Simulation summary

RPBE on rescaled r2SCAN geometries run on TiN (Fm-3m), Ar trapped at a vacancy of N, Ar next to 6 Ti and 12 N (remark: not checked against measurements; the small cell strains the interstitial, raising its energy) finished: binding energy of interstitial Ar to the vacancy (positive if they attract, without zero-point energy) = 5.88 eV, binding energy of interstitial Ar to the vacancy (positive if they attract, with zero-point energy from r2SCAN) = 5.88 eV